Cs5Sr2Sb3 (I4/mmm) by SevenNet-l3i5 (machine-learned potential) => B_0 12 GPa
monoclinic AlPO4 (P21) by PBEsol (remark: doubtful: it includes the strain energy of another functional's geometry) => formation energy per atom -2.7 eV/atom; vs experiment: AlPO4 (α, berlinite): formation enthalpy -1733.8 kJ/mol (298.15 K)
tetragonal ThRhSi3 (I4mm), neutral Si-on-Rh antisite, 25-atom simulation cell, with respect to the elemental phases by PBEsol => E_f 3.7 eV
TiSSe, P substituting for Se in a sheet, 1 in 12 by optB88-vdW => electron work function 5.8 eV
trigonal NbWS2Se2 (P3m1) by GFN1-xTB (tight binding) => density of states within about 0.4 eV of the Fermi energy 0.524 states/eV per atom
monoclinic Hf2ZrSe4Te2 (C2/m), two-dimensional (2D) nanosheet, number of layers: 2 by r2SCAN+rVV10 => electron work function 5.1 eV
rhombohedral MgGeTi2O6 (R3) by PBEsol (remark: doubtful: the cell and its end members may not have kept one structure) => enthalpy of mixing ΔH_mix from the R-3 end members MgTiO3 and GeTiO3 68.31 meV atom⁻¹
trigonal Ge2Si (P3m1), neutral Si-site vacancy (site 2 of 4), supercell of 36 atoms, under silicon-rich conditions by PBE => E_f 2.2 eV
L12 NbRu3 (Pm-3m), (111) surface, 4.5 Å film by PBEsol => density of states within about 0.2 eV of the Fermi energy 1.255 states/eV per atom
W2S2SeTe (P3m1), neutral Se-on-Te antisite, 24-atom cell, from the pure elements by optB88-vdW (remark: doubtful: it includes the strain energy of another functional's geometry) => E_f -1.3 eV
rhombohedral CdBe4S3Se2(11-20) surface (R3m), 5.4 Å thick film by r²SCAN => nearest-neighbor distance averaged over all atoms 2.117 Å, film thickness (nucleus to nucleus) 4.496 Å, separation of the closest pair of atoms 2.011 Å
orthorhombic VW3(010) surface (Cmmm), 4.4 Å thick film by r2SCAN+SOC => electron work function 4.7 eV
monoclinic TiS3 (P21/m), two-dimensional (2D) nanosheet, 1L by PBEsol => VBM depth below vacuum 5.4 eV
trigonal WVS3Se (P3m1), Bi dopant on a vanadium site, sublattice concentration 1/4 by r2SCAN+rVV10 => density of states within about 0.4 eV of the Fermi energy 0.236 states/eV per atom, spin polarization near E_F 9.44 %, net spin magnetization integrated over the cell 3.943 μB, maximum site-projected spin moment 1.128 μB
trigonal Ge3Si (P3m1), Mn dopant on a Si site (site 2 of 2), sublattice concentration 1/8 by PBEsol => lattice parameter a 3.964 Å, cell length c 13.06 Å, mean distance between the dopant and its 4 nearest neighbours 2.404 Å, volume change per atom 0.218 %
rutile VO2(100) surface (P42/mnm), 13.7 Å thick film by PBE => density of states within about 0.2 eV of the Fermi energy 0.456 states/eV per atom, spin polarization near E_F 96.82 %, maximum site-projected spin moment 0.993 μB
SbNiO3 (R3), neutral Sb-on-Ni antisite (site 1 of 2), 40-atom cell by r²SCAN => net spin magnetization integrated over the cell 1 μB, maximum site-projected spin moment 1.579 μB
tetragonal SrCaRu2O6 (I-42m) by MACE-MPA-0 (machine-learned potential) => atomic volume 12 Å³/atom
monoclinic Cd4S2TeSe (Pm) by LDA => elastic Debye temperature θ_D 196.1 K
rhombohedral Ge3Sn3N8 (R-3m), Bi dopant on a Sn site, sublattice concentration 1/6 by vdW-DF-cx (remark: doubtful: it includes the strain energy of another functional's geometry) => energy of substitution 2.9 eV
Ta3WMo2 (Amm2), neutral Ta-on-Mo antisite (8-fold site), 24-atom cell, from the pure elements by r²SCAN => E_f 0.2 eV
hexagonal TiMoS4 (P-6m2) by optB88-vdW (remark: doubtful) => density of states within about 0.4 eV of the Fermi energy 0.225 states/eV per atom
monoclinic Ti2SiGe3(001) surface (P2/c), 4.3 Å thick film by PBEsol => calculated bandgap energy 0.0 eV
BiSbSeTe2, Sn substituting for Bi in a sheet, 1 in 4 by PBE+rVV10L (remark: doubtful) => electron work function 4.9 eV